Computed values

delafossite copper indium oxide (space group R$\bar{3}$m) was studied in DFT (PBEsol) (remark: doubtful), where its hole mass (harmonic mean over directions) equals 3.083 m_e.
TiGeO4 (space group P21) (2 + 2 superlattice) was studied in GLLB-SC (remark: doubtful), where its hole mass (harmonic mean over directions) equals 3.618 m_e.
Rb2AgAuC4 (space group P-4m2) (2 + 2 superlattice) was studied in r2SCAN meta-GGA, where its hole mass (harmonic mean over directions) equals 0.799 m_e.
BaSrMg$_{2}$P$_{2}$H$_{2}$ (space group P3m1) (superlattice with 1/1 periodicity) was studied in DFT-LDA, where its hole mass (harmonic mean over directions) equals 0.482 m_e.
Within r2SCAN meta-GGA, Li2GeSe3 (space group Cc) is found to have a hole mass (harmonic mean over directions) of 0.628 m_e.
In$_{2}$SeS (space group Pmn2$_{1}$) (superlattice with 2/2 periodicity) was studied in r2SCAN meta-GGA, where its hole mass (harmonic mean over directions) equals 0.617 m_e and its median energy of the optical transitions equals 4.173 eV.
Within DFT-LDA, CdZn$_{5}$S$_{6}$ (space group R3) is found to have a hole mass (harmonic mean over directions) of 0.415 m_e.
Sr2CeZrN4 (space group P2/m) (1 + 1 superlattice) was studied in DFT (PBEsol), where its hole mass (harmonic mean over directions) equals 0.407 m_e.
AcHFI (space group R3m) was studied in rVV10, where its hole mass (harmonic mean over directions) equals 0.880 m_e, its shear modulus (Hill average) equals 20.35 GPa, its Young's modulus (Hill average) equals 53.07 GPa, its elastic constant C11 equals 107.5 GPa, its elastic constant C12 equals 29.48 GPa and its elastic constant C13 equals 12.73 GPa.
cubic BAs (space group F-43m) was studied in DFT (PBEsol), where its hole mass (harmonic mean over directions) equals 0.233 m_e and its median energy of the optical transitions equals 5.535 eV.
Within DFT (PBEsol), MoWN$_{4}$ (space group P$\bar{6}$m2) (superlattice with 1/1 periodicity) is found to have a hole mass (harmonic mean over directions) of 0.418 m_e, a shear modulus (Hill average) of 230.3 GPa, a Young's modulus (Hill average) of 571.2 GPa, an elastic constant C11 of 586.0 GPa, an elastic constant C12 of 190.4 GPa and an elastic constant C13 of 209.1 GPa.
Within HSE06 hybrid DFT, YScN$_{2}$ (space group P4/nmm) (superlattice with 2/2 periodicity) is found to have a hole mass (harmonic mean over directions) of 0.357 m_e.
triclinic BaSSeSr$_2$Te (space group P1) (2/2 superlattice) was studied in HSE06 hybrid DFT, where its hole mass (harmonic mean over directions) equals 0.501 m_e.
Within DFT (PBEsol), GeSi$_{3}$ (space group I$\bar{4}$2d) is found to have a hole mass (harmonic mean over directions) of 0.187 m_e.
Within r2SCAN+D3(BJ), YLuH$_{2}$ClI$_{3}$ (space group P3m1) (superlattice with 1/1 periodicity) is found to have a hole mass (harmonic mean over directions) of 1.345 m_e.
rhombohedral AsCsCu$_3$KPRb (space group R3m) (2/2 superlattice) was studied in DFT-LDA, where its hole mass (harmonic mean over directions) equals 1.119 m_e.